pristine Cu(110), ordered monolayer of the carboxylic acid C5H10O2 (R-COOH → RCOO* + ½ H2, R = butyl)
functional: BEEF-vdW on rev-vdW-DF2 geometries
remark: this kind of calculation missed its lab check
surface coverage that minimizes the energy per molecule (out of 3.72, 4.46 and 5.58): 4.46 molecules/nm²

amorphous InZnO_x (In/Zn = 1/5), O atom (bonded to 4 Zn; to 1 In and 3 Zn without the defect; 2.93 Å from the defect) at an O vacancy with one H 4.0 Å away (charge -1; as H on metal; the missing O was bonded to 4 Zn; the metals nearest to the vacant site are In at 1.9 Å, Zn at 2.0 Å, Zn at 2.0 Å, Zn at 2.0 Å and In at 3.2 Å)
functional: HSE06 on r2SCAN geometries
remark: such values missed their lab check; a learned potential made the glass; it may ionize in a larger cell; metals trap two of the electrons, and in HSE06 such forms are almost never as stable as charge +1
C_Q(¹⁷O): -1.70 MHz

an extra Hf atom in amorphous Si3N4, mean over cells' lowest sites
functional: PBEsol on r2SCAN geometries
remark: not checked against measurements; a learned potential made the glass; the guest binds to a flaw of the glass in some cells; this method may prefer other sites
(+2/0) transition level above the valence band: 1.02 eV

reactant complex of the gas-phase protolysis NiCp2 + CH3C(O)OH → Ni(CH3C(O)O)Cp + CpH, triplet electronic state
functional: ωB97X-D3(BJ)
ΔS with respect to the free reactants at 298 K and 1 bar: -139.7 J/(mol K)
q_Hirshfeld (first reactant fragment): 0.01 e
excess of spin-up over spin-down electrons on the first reactant's atoms: 2.00

VN [P-6m2], vacancy-mediated migration of Ni, replacing nitrogen, with a nitrogen-site vacancy as its partner
functional: DFT (r2SCAN)
remark: this method missed its lab check; a lower path may be missing
Q at fixed vacancy concentration: 2.47 eV

Al(EtCp) adsorbed on Al-terminated NiAl(100)
functional: detailed balance with unit sticking on RPBE//rev-vdW-DF2
remark: the same calculation in rev-vdW-DF2 missed its lab check on binding energies; an adsorbate's ring lies on the surface, and has nearly left its metal
log10 of the rate constant for desorption in s⁻¹ at 200 °C: 7.4
log10 of the rate constant for desorption in s⁻¹ at 300 °C: 9.5
log10 of the rate constant for desorption in s⁻¹ at 400 °C: 11.0

P in-diffusion saddle point for the mixed Si–Ti termination of Ti5Si3(0001), P at 2.1 at./nm², between its strongest binding sites on the surface and within 2.15 Å below it
functional: rev-vdW-DF2
maximum displacement of the host atoms: 0.59 Å
host-lattice strain energy: 1.51 eV

cubic BN, H-C pair (H_i–C_B), charge +1, spin 1/2, about C3v symmetry, nucleus: N with 1 C at 1.44 Å and 3 B at 1.57 to 1.62 Å, 1.44 Å from the atom with the most spin, mean of 3 alike
functional: r2SCAN on HSE06 geometries
¹⁴N quadrupole coupling constant e²qQ/h: 2.79 MHz
atomic spin population (Voronoi partitioning): 0.021 electrons